Simulation summary

- CdGeN$_{2}$ (110) surface (space group I$\bar{4}$2d), 8.6 Å thick: DFT (r2SCAN) surface energy 1.7 J/m²
- CuCo$_{4}$Ti$_{5}$ (101) surface (space group P4/mmm), 11.5 Å thick: DFT (r2SCAN) (remark: doubtful) surface energy 2.6 J/m²
- HfAg$_{2}$BaSe$_{4}$ (001) surface (space group I222), 4.2 Å thick: hybrid DFT (HSE06) surface energy 0.2 J/m²
- Ni$_{7}$Co$_{2}$Fe$_{3}$ (001) surface (space group C2), 12.1 Å thick: BEEF-vdW (remark: doubtful: it includes the strain energy of another functional's geometry) surface energy 2.1 J/m²
- InAg$_{2}$Y$_{3}$ (110) surface (space group P4/mmm), 5.1 Å thick: DFT (r2SCAN) surface energy 1.1 J/m²
- SnBaS$_{3}$ (010) surface (space group Pnma), 5.9 Å thick: DFT (r2SCAN) surface energy 0.5 J/m²
- BiAgAuSe$_{3}$ (010) surface (space group P2$_{1}$/m), 8.2 Å thick: DFT (r2SCAN) (remark: doubtful: it includes the strain energy of another functional's geometry) surface energy 0.2 J/m²
- Pb3SSe2 (space group C2/c), (010) surface, 19.2 Å film: r2SCAN+rVV10 surface energy 0.6 J/m²
- Ga$_{2}$AgPd$_{8}$ (110) surface (space group C2/m), 7.6 Å thick: r2SCAN+SOC (remark: doubtful: it includes the strain energy of another functional's geometry) surface energy 1.6 J/m²
- Zn2PAt (space group I-42d), (110) surface, 6.3 Å film: DFT (r2SCAN) surface energy 0.4 J/m²
- GaBa (100) surface (space group I4/mmm), 14.6 Å thick: DFT-PBEsol surface energy 0.7 J/m²
- Zn$_{4}$Rh$_{2}$Y (100) surface (space group P4$_{2}$/mnm), 7.4 Å thick: optB88-vdW (remark: doubtful: it includes the strain energy of another functional's geometry) surface energy 1.5 J/m²